Simulation summary

freestanding (101)-oriented nonpolar Pbcn HfO2 thin film with a thickness of 8 cation layers, indexed with a = 4.9 Å, b = 5.7 Å, c = 5.2 Å, coverage of 2 H2O per 41 Å² on each surface; PBEsol on r2SCAN+rVV10 geometries (remark: the same calculation in r2SCAN+rVV10 missed its lab check; the bare film is only metastable); energy change from the bare film (per H2O taken up, negative if favorable): -1.633 eV